## Nb<sub>2</sub>LaN<sub>4</sub> (space group Cmcm, no. 63)
r2SCAN results
energy width ΔE of the hyperbolic window: 0.60 eV
mean imaginary dielectric constant ε₂ due to interband transitions at wavelengths of 800 to 2500 nm: 4.3

## InBi<sub>4</sub>Te<sub>7</sub> (space group P-3m1, no. 164)
r2SCAN+rVV10 results
energy width ΔE of the hyperbolic window: 0.00 eV
mean imaginary dielectric constant ε₂ due to interband transitions at wavelengths of 800 to 2500 nm: 19

## Bi<sub>2</sub>GaMg (space group P4/mmm, no. 123)
r2SCAN+rVV10 results
energy width ΔE of the hyperbolic window: 0.00 eV
mean imaginary dielectric constant ε₂ due to interband transitions at wavelengths of 800 to 2500 nm: 32

## CuNiZrHf (space group Amm2, no. 38)
r2SCAN results
energy width ΔE of the hyperbolic window: 0.00 eV
mean imaginary dielectric constant ε₂ due to interband transitions at wavelengths of 800 to 2500 nm: 44

## Ni<sub>2</sub>SrAs<sub>2</sub> (space group P4/nmm, no. 129)
r2SCAN results
energy width ΔE of the hyperbolic window: 0.00 eV
mean imaginary dielectric constant ε₂ due to interband transitions at wavelengths of 800 to 2500 nm: 30

## PtY<sub>6</sub>Se<sub>3</sub>S<sub>2</sub> (space group C2/m, no. 12)
r2SCAN results
energy width ΔE of the hyperbolic window: 0.00 eV
mean imaginary dielectric constant ε₂ due to interband transitions at wavelengths of 800 to 2500 nm: 27

## Be<sub>3</sub>Pt<sub>4</sub>Nb (space group P4/mmm, no. 123)
r2SCAN results
energy width ΔE of the hyperbolic window: 0.00 eV
mean imaginary dielectric constant ε₂ due to interband transitions at wavelengths of 800 to 2500 nm: 28

## AlCuSr<sub>2</sub> (space group R3m, no. 160)
r2SCAN+rVV10 results
energy width ΔE of the hyperbolic window: 0.00 eV
mean imaginary dielectric constant ε₂ due to interband transitions at wavelengths of 800 to 2500 nm: 32

## AuCu<sub>3</sub>Mg<sub>4</sub> (space group P4/mmm, no. 123)
r2SCAN results
energy width ΔE of the hyperbolic window: 0.00 eV
mean imaginary dielectric constant ε₂ due to interband transitions at wavelengths of 800 to 2500 nm: 23

## Zn<sub>5</sub>Mg<sub>7</sub>Ca (space group Imm2, no. 44)
r2SCAN results
energy width ΔE of the hyperbolic window: 0.00 eV
mean imaginary dielectric constant ε₂ due to interband transitions at wavelengths of 800 to 2500 nm: 64

## Os<sub>3</sub>NiSc<sub>2</sub> (space group R-3m, no. 166)
r2SCAN results
energy width ΔE of the hyperbolic window: 0.00 eV
mean imaginary dielectric constant ε₂ due to interband transitions at wavelengths of 800 to 2500 nm: 52

## In<sub>2</sub>Cu (space group Fddd, no. 70)
r2SCAN results
energy width ΔE of the hyperbolic window: 0.00 eV
mean imaginary dielectric constant ε₂ due to interband transitions at wavelengths of 800 to 2500 nm: 66

## Zn<sub>15</sub>Au<sub>4</sub>Ag (space group P4/mmm, no. 123)
r2SCAN results
energy width ΔE of the hyperbolic window: 0.00 eV
mean imaginary dielectric constant ε₂ due to interband transitions at wavelengths of 800 to 2500 nm: 41

## Pd<sub>3</sub>SbTe (space group Pmc2<sub>1</sub>, no. 26)
r2SCAN results
energy width ΔE of the hyperbolic window: 0.00 eV
mean imaginary dielectric constant ε₂ due to interband transitions at wavelengths of 800 to 2500 nm: 38

## La<sub>6</sub>TeSe<sub>2</sub>S<sub>3</sub> (space group C2/m, no. 12)
r2SCAN+rVV10 results
energy width ΔE of the hyperbolic window: 0.04 eV
mean imaginary dielectric constant ε₂ due to interband transitions at wavelengths of 800 to 2500 nm: 27

## InTi<sub>8</sub> (space group I4/mmm, no. 139)
r2SCAN results
energy width ΔE of the hyperbolic window: 0.00 eV
mean imaginary dielectric constant ε₂ due to interband transitions at wavelengths of 800 to 2500 nm: 46

## In<sub>2</sub>Hg<sub>2</sub>ClF (space group Pmc2<sub>1</sub>, no. 26)
r2SCAN+rVV10 results
energy width ΔE of the hyperbolic window: 0.15 eV
mean imaginary dielectric constant ε₂ due to interband transitions at wavelengths of 800 to 2500 nm: 8.1

## Ag<sub>2</sub>RuV (space group P4/nmm, no. 129)
r2SCAN results
energy width ΔE of the hyperbolic window: 0.00 eV
mean imaginary dielectric constant ε₂ due to interband transitions at wavelengths of 800 to 2500 nm: 52

## RhFe<sub>2</sub>Si (space group P4mm, no. 99)
r2SCAN results
energy width ΔE of the hyperbolic window: 0.00 eV
mean imaginary dielectric constant ε₂ due to interband transitions at wavelengths of 800 to 2500 nm: 35

## SnPt<sub>2</sub>BaSb (space group P2<sub>1</sub>/m, no. 11)
r2SCAN results
energy width ΔE of the hyperbolic window: 0.00 eV
mean imaginary dielectric constant ε₂ due to interband transitions at wavelengths of 800 to 2500 nm: 33

## Ba2Pt4GaSb3 (space group P-4m2)
r2SCAN results
energy width ΔE of the hyperbolic window: 0.00 eV
mean imaginary dielectric constant ε₂ due to interband transitions at wavelengths of 800 to 2500 nm: 28

## Al<sub>3</sub>RuNb<sub>2</sub> (space group P6<sub>3</sub>/mmc, no. 194)
r2SCAN results
energy width ΔE of the hyperbolic window: 0.00 eV
mean imaginary dielectric constant ε₂ due to interband transitions at wavelengths of 800 to 2500 nm: 43

## Sc6Ag5Sn (space group Immm)
r2SCAN results
energy width ΔE of the hyperbolic window: 0.00 eV
mean imaginary dielectric constant ε₂ due to interband transitions at wavelengths of 800 to 2500 nm: 19

## In<sub>2</sub>Au<sub>6</sub>Y (space group C2/m, no. 12)
r2SCAN results
energy width ΔE of the hyperbolic window: 0.00 eV
mean imaginary dielectric constant ε₂ due to interband transitions at wavelengths of 800 to 2500 nm: 53